Q: What does r²SCAN give for an O atom (bonded to 3 Ga; 2.73 Å from the defect) at interstitial H (charge -1; as a hydroxyl; nearest metals Ga at 2.4 Å, In at 2.7 Å, Ga at 3.0 Å, Ga at 3.3 Å and Ga at 3.4 Å) in a-InGaZnO (In:Ga:Zn = 1:4:1) (remark: such values missed their lab check; a learned potential made the glass; metals trap two of the electrons, and in HSE06 such forms are almost never as stable as charge +1; includes a lasting rearrangement of the glass)?
A: The ¹⁷O quadrupole coupling constant (C_Q) is 4.31 MHz and the asymmetry parameter of the nuclear quadrupole interaction is 0.54.

Task: estimate the rev-vdW-DF2//r2SCAN+rVV10 result for the reaction Si2H6(g) → SiH3* + SiH3* (dissociative adsorption; SiH3 goes to the Ga atom and SiH3 to the As atom) at the two atoms of one dimer (bare Ga and bare As) on clean GaAs(001) with α-type c(4×4) reconstruction (the block's central dimer, A_cell = 1.28 nm²) (remark: r2SCAN+rVV10 missed its lab check on barriers).
Answer: activation energy from the adsorbed state 1.10 eV, transition-state energy relative to the separated reactants 0.66 eV, reverse barrier height E_b,rev 1.40 eV and maximum uphill energy along the reaction pathway, from any state to any later one 1.10 eV

Q: What does r2SCAN+rVV10 give for a neutral B atom on In's site in bare InP(001)(2×4) mixed-dimer surface (A = 2.77 nm² per surface cell)?
A: The Bader charge of the B atom in the top atomic layer is -0.12 e, the Bader charge of the B atom (in the second atomic layer (a fourfold site next to two cations)) is 0.00 e, the Bader charge of the B atom (in the second atomic layer (a threefold site next to one cation)) is 0.19 e, the QTAIM charge of the B atom in the fourth atomic layer is 0.56 e and the Bader charge of the B atom in the sixth atomic layer is 0.56 e.

Task: estimate the HSE06 (relaxed in HSE06) result for O interstitial in amorphous In-Ga-Zn-O (In:Ga:Zn = 4:1:1) (where the defect of charge 0 is a peroxide species, first O coordinated to Zn at 2.01 Å and In at 2.21 and 2.65 Å, second to In at 2.20 and 2.26 Å) (remark: a learned potential made the glass; not checked against measurements, and a related check on crystals missed; one site in one model; includes a lasting rearrangement of the glass).
Answer: correlation energy U including structural relaxation -1.07 eV

Q: What does TASK give for N on O's site near the interface of amorphous HfO2 on amorphous InGaZn4O7 (0.2 Å into the amorphous InGaZn4O7 from interface 2, at a site bonded to 2 Hf + 1 Zn) (remark: one site in one model; includes a wider rearrangement of the stack; not converged with the cell's size; the same calculation in HSE06 missed its lab check)?
A: The +4/+3 CTL referenced to the VBM of amorphous InGaZn4O7 is 1.24 eV.

Q: What does r2SCAN + T-matrix and Boltzmann transport give for nickel at an interstitial site (Ni_i) in monoclinic gallium(III) oxide (1 × 10^20 defects per cm^3, each with charge +2 and 2 unpaired electrons, no phonon scattering by free carriers) (remark: this method missed its lab check on dopants that give free carriers; the defect's scattering is probably a little low; leaves out scattering by the defect's spin or reorientation)?
A: The average inverse relaxation time for phonon-defect scattering at 1.5 THz is 4.4 ns⁻¹, the average inverse relaxation time for phonon-defect scattering at 2 THz is 19 ns⁻¹, the average inverse relaxation time for phonon-defect scattering at 3 THz is 130 ns⁻¹, the average inverse relaxation time for phonon-defect scattering at 4 THz is 140 ns⁻¹ and the average inverse relaxation time for phonon-defect scattering at 6 THz is 140 ns⁻¹.

Q: What does PBEsol give for the band of the Si-Cl stretch of Cl bonded to Si (mixed with the motion of the slab's own bonds; rock of SiH3 bonded to Si; one mode per cell) at the reacting site after the step SiH3Cl(g) → SiH3* + Cl* (at the two atoms of one dimer (bare Si and bare Si)) on Si(001)-2×1 with all other surface sites capped by H (in-plane cell area of 2.4 nm²) (remark: not checked against measurements; the product may have lower forms)?
A: The I_IR per cell (E ⊥ surface) is 2.7 km/mol.

Q: What does PBEsol give for the band of the Al-O stretch of OH bonded to Al (one mode per cell) at the reacting site before the step O-H* + SiMe3(NMe2) → O-SiMe3* + HNMe2 on amorphous Al2O3 surface model (OH coverage = 7.2 nm⁻²) (in-plane cell area of 1.1 nm²) (remark: not checked against measurements; one small patch, and a learned potential made the glass; rough, from few k-points)?
A: The total in-plane IR intensity per cell (both components added) is 49 km/mol.

Task: estimate the r2SCAN+rVV10 result for an N atom (bonded to 3 F, and to Hf of the surface) of intact adsorbed NF3 on amorphous HfO2 with a surface fluorine density of 6.7 nm⁻² (coverage = 0.84/nm2) (remark: one small patch, and a learned potential made the glass; the surface is metastable, as it has a lower form; at best metastable, as a reacted form is lower).
Answer: smallest bond length d(N–F) 1.36 Å, distance from N to its farthest bonded F neighbor 1.38 Å, length of the N-Hf bond to the substrate 2.68 Å and height relative to the topmost heavy atom of the surface before adsorption -1.3 Å

Q: What does r2SCAN+rVV10 give for palladium incorporated on the aluminum sublattice (Pd_Al) in ordered Ga0.5Al0.5Sb (No. 115) (alloy with ordered site occupancies)?
A: The net atomic charge of Pd from Bader analysis, defect charge state 0 is -0.44 e, the net atomic charge of Pd from Bader analysis, defect charge state -1 is -0.44 e and the net atomic charge of Pd from Bader analysis, defect charge state -2 is -0.51 e.

Q: What does PBEsol give for Sn substituting for Zr at an ⟨a⟩-type edge dislocation on the prismatic plane in Zr (zirconium) (No. 194) (Burgers vector b = 1/3⟨11-20⟩, dislocation line ∥ [0001], glide plane (1-100), defect spacing along the line 10.2 Å)?
A: The nearest-neighbor distance of Sn at the dislocation core is 2.88 Å, the q_Löwdin(Sn) at the dislocation core is -0.42 e, the core-centre distance of the minimum-energy site is 1.7 Å and the Voronoi excess volume of its most favourable core site before segregation is -4.2 %.

Task: estimate the HSE06 result for the oxygen–scandium complex (O_i–Sc_Si) in 4H-silicon carbide (4H polytype, charge 0, spin 1/2, on the quasi-cubic site of Si, about Cs symmetry, nucleus: C with 3 Si at 1.82 to 1.84 Å and 1 Sc at 2.11 Å, 3.18 Å from the atom with the most spin).
Answer: ¹³C hyperfine tensor eigenvalue with the smallest absolute value 1.52 MHz, intermediate-magnitude principal value of the ¹³C hyperfine tensor 1.69 MHz, principal ¹³C hyperfine coupling constant of largest magnitude 12.0 MHz and core-polarization contribution to the ¹³C isotropic hyperfine coupling constant -3.01 MHz

Q: What does r2SCAN-D4/SMD//B3LYP-D4 with no outer waters give for the aqueous conversion of [Mn(C3H2O4)(H2O)4]⁺ (octahedral, quintet, ligand bound by 2 carboxyl O) to [Mn(C3H3O4)(OH)(H2O)4]⁺ (octahedral, quintet, ligand bound by 1 carboxyl O, protonated at carboxyl O) (balanced by liquid water; ligand, in any protonation state: malonate) (remark: not checked against measurements)?
A: The Gibbs energy change under standard-state conditions at 25 °C is 25.2 kJ mol⁻¹.

Q: What does PBEsol ΔSCF on r2SCAN+rVV10 geometries give for an N atom (bonded to 2 C, and to Ti of the surface) of intact adsorbed imidazole on surface-hydroxylated anatase TiO2(001) (4.7 OH_t/nm²) (coverage = 0.78/nm2) (remark: the real surface's full reconstruction is left out)?
A: The N 1s BE (vs. E_vac of the adsorbate-free surface, one-point calibration to experiment) is 405.05 eV.

Task: estimate the ωB97M-V/SMD//B3LYP-D4 result for the fifth transition state in the aqueous cleavage of the Hf-N bond of Hf(NH2)3-NHHf(NH2)3 (a cluster model of a nitrogen-rich nitride of Hf) by HF2⁻ (3 further explicit waters, etchant at 1 mol/L, a path on which the metal first binds the new group; at this point: Hf-N breaks).
Answer: WBI of the Hf–N bond to the leaving group 0.13, intrinsic atomic orbital (IAO) charge on the Hf center 1.56 e and intrinsic atomic orbital (IAO) charge of the departing nitrogen -0.99 e

Task: estimate the r²SCAN result for an O atom (bonded to 3 In; 2.84 Å from the defect) at an O vacancy (charge 0; the missing O was bonded to 1 In and 3 Zn; nearest metals In at 1.7 Å, Zn at 1.8 Å, Zn at 2.1 Å, Zn at 2.5 Å and In at 3.3 Å) in amorphous indium zinc oxide with an atomic In:Zn ratio of 1:3 (remark: not checked against measurements; a learned potential made the glass; it may ionize in a larger cell; with the core hole its sign may differ).
Answer: O 1s binding energy shift without final-state effects, relative to the O average in the defect-free film -0.82 eV and O 1s BE shift (initial state only, same atom, defective minus pristine) -0.02 eV

Q: What does HSE06 on r2SCAN+rVV10 geometries give for t-phase Hf0.5Zr0.5O2 (space group P42/nmc) with 6.25 cation% Sr and 6.25 cation% W (fully relaxed, single Hf14Zr14Sr2W2O64 SQS) (remark: not checked against measurements; the tetragonal cell is distorted, and is tetragonal only on average)?
A: The highest occupied level relative to that of the polar Pca2_1 phase, aligned at the anions is -0.06 eV and the ΔE_C relative to the polar Pca21 phase (aligned at the anions) is 0.21 eV.

Q: What does r2SCAN+rVV10 give for an isolated Cl adatom on a 1T-ZrS2 monolayer (remark: this method missed its lab check on barriers)?
A: The E_d (hopping, easiest direction) is 0.233 eV.

Task: estimate the r2SCAN+rVV10 result for one triplet O2 molecule in Y2Si2O7 with an amorphous structure (energetically preferred site in one glass model, centered 2.36 Å from the nearest atom of the unperturbed network, closest approach O–Y at 2.55 Å) (remark: not checked against measurements; a learned potential made the glass; the search can miss sites where the gas takes an electron or reacts).
Answer: incorporation energy relative to the isolated gas species (negative if bound) 0.13 eV and zero-point energy (ZPE) contribution to the energy of solution 0.05 eV

Task: estimate the RPBE ΔSCF on r2SCAN+rVV10 geometries result for a Cl atom (in AlCl2; bonded to Al; one of 2 alike) of reacted AlMeCl2 (split into AlCl2 (on Co) and CH3 (on Si)) on CoSi2(111) (bare, Si-Co-Si termination) (coverage = 0.91/nm2) (remark: not checked against measurements; other products may be lower).
Answer: core-level Cl 2p3/2 binding-energy shift (relative to Cl bonded to Al in gaseous AlMeCl2, after adding the adsorbate-free surface's work function) -2.45 eV

Task: estimate the ωB97M-V/C-PCM//B3LYP-D4 result for the aqueous cleavage of the Ge-Si bond of Ge(OH)2-Si on an edge of a ten-atom cage cut from silicon and capped with H, as on a (100) face, with Si elsewhere (a cluster model of SiGe) by water (3 further explicit waters, in pure water, direct path with no adduct) (remark: this method missed its lab check; the change with temperature is unreliable; rough, as its top isn't a saddle; ωB97M-V's barriers for Ge and SiGe are far above those from measured etch rates).
Answer: log10 of the reaction rate per bond in 1/s from the Eyring equation for pure water at 80 °C -9.1 and log10 of the reaction rate per bond in 1/s from the Eyring equation for pure water at 160 °C -6.8

Task: estimate the r2SCAN+rVV10 result for the reaction Ge-Ge + HF → Ge-F + H-Ge of one molecule with one Ge-Ge bond in GeSe with an amorphous structure (cleaving one typical 2.5 Å bond, attacked Ge center with 2 Se and 2 Ge ligands, leaving Ge with 2 Se and 2 Ge, angles to the bond at the leaving atom 92°, 99° and 144°) (remark: not checked against measurements; a learned potential made the glass).
Answer: ΔE(free molecule + empty glass → pre-reaction complex) -0.50 eV

Q: What does rev-vdW-DF2 give for the band of the bend of CH bonded to two C and Ir (mixed with the C-C stretch of CH bonded to two C and Ir; bend of CH bonded to two C and Ru; the 3rd highest in wavenumber of 5 such; 2 modes per cell) at the reacting site after the step RuCp2 → Ru(C5H5)* + C5H5* on adsorbate-free Ir(111) (in-plane cell area of 1.0 nm²) (remark: such values missed their lab check in r2SCAN+rVV10; the product may have lower forms)?
A: The mean harmonic wavenumber weighted by IR intensity is 1033 cm⁻¹.

Q: What does optB88-vdW//rev-vdW-DF2 give for WOCl4* → WOCl3* + Cl* on tetragonal WSi2(112), Si-terminated, 3.2 N(CH3)2 nm⁻² precoverage (in-plane cell area 1.24 nm²) (remark: the same calculation in rev-vdW-DF2 missed its lab check on clean surfaces' barriers; the layer rearranges into a higher form than its reference, and a lower one may exist; any barrier to entering the layer is left out)?
A: The transition-state energy referenced to the vapor-phase reactant is -1.36 eV.